Simulation summary

tetragonal CoFe6Rh (space group P-4m2) | MACE-MPA-0 (machine-learned potential) | B_0 169 GPa
2H-NbSe2 (space group P6_3/mmc), +2% uniaxial deformation along [11-20] | r2SCAN+D3(BJ) | DOS within ~0.2 eV of E_F 0.939 states/eV per atom | strain-induced change in total energy 3.320 meV atom⁻¹ | tension-positive uniaxial stress 2.401 GPa